Calculated properties

r2SCAN meta-GGA run on AuSc6O12 (R-3) finished: plasma frequency = 0.81 eV, Fermi velocity vF (rms) = 0.82 ×10⁵ m/s, ρ·λ = 67.3 ×10⁻¹⁶ Ω m², ωp,min = 0.64 eV, largest principal value of ωp = 0.88 eV, product of resistivity and electron mean free path along the most favourable axis = 58.0 ×10⁻¹⁶ Ω m²
r2SCAN meta-GGA run on NiGa₂ (I4/mmm) finished: stiffness matrix element C11 = 209 GPa, stiffness matrix element C12 = 62.5 GPa, stiffness matrix element C13 = 89.6 GPa, stiffness matrix element C33 = 212 GPa, stiffness matrix element C44 = 75.0 GPa, stiffness matrix element C66 = 44.1 GPa
r2SCAN meta-GGA run on Sc₄Hf₃ZrN₈ (R3̄m) finished: absorptive part of the interband relative permittivity at 3 eV = 1.6, absorptive part of the interband relative permittivity at 5 eV = 5.0
r2SCAN meta-GGA run on LaYAu₄ (C2/m) finished: Au–Au nearest-neighbor distance = 2.93 angstrom, minimum Y–Au interatomic distance = 3.00 angstrom, minimum La–Au interatomic distance = 3.16 angstrom
r2SCAN meta-GGA run on TiMoP (P-62m) finished: mean interband ε″ (800–2500 nm) = 26
r2SCAN meta-GGA run on TiCr₂Al₅ (I4/mmm) finished: magnetic moment per atom = 0.00 μB/atom
r2SCAN meta-GGA run on NbSiSb (P4/nmm) finished: Si–Si nearest-neighbor distance = 2.58 angstrom, minimum Nb–Si interatomic distance = 2.68 angstrom, minimum Nb–Sb interatomic distance = 2.84 angstrom
r2SCAN meta-GGA run on Na₂IrH₂F₈ (C2/m) finished: magnetic moment per atom = 0.08 μB/atom